DFT results

Within r2SCAN+rVV10 shifted to the HSE06 gap, Na₂Au₂ThTe₄ [C2/m] is found to have a refractive index for 589 nm light polarised parallel to the b-axis of 3.59, a refractive index at 589 nm in a direction 28° from the a axis of 3.66 and a refractive index at 51° from [001] at a wavelength of 589 nm of 3.78.

Within r²SCAN, Na₆IF₁₂ [R3̄] is found to have a resistivity × MFP, worst axis of 933 ×10⁻¹⁶ Ω m² and a spin polarisation of the current of -99 %.

Within r2SCAN + SOC, KScIn2Cl6 [R-3] is found to have a hole-band spin splitting of 0.00 meV, a coefficient α of the SOC-induced valence-band spin splitting of 0.00 eV Å, an energy separation of the spin-split conduction bands of 0.00 meV and a conduction-band spin-splitting constant α of 0.00 eV Å.

Nb₂Te [C2/m] was studied in r²SCAN, where its partial DOS of Nb 4d states at EF per eV and Nb atom equals 0.65, its partial DOS of Te 5s states at EF per eV and Te atom equals 0.015 and its partial DOS of Te 5p states at EF per eV and Te atom equals 0.14.